DFT results

| Formula | Symmetry | System | Method | WF [eV] |
|---|---|---|---|---|
| Ta₃AlC | Cmcm, #63 | (011) surface | r2SCAN | 4.17 |
| Cu₃In | Pmmn, #59 | (001) surface | r2SCAN | 4.29 |
| Ge₂Te₃ | R3̄m, #166 | (0001) surface | r2SCAN+rVV10 | 5.00 |
| ScZr₄N₅ | I4/m, #87 | (310) surface | r2SCAN | 2.04 |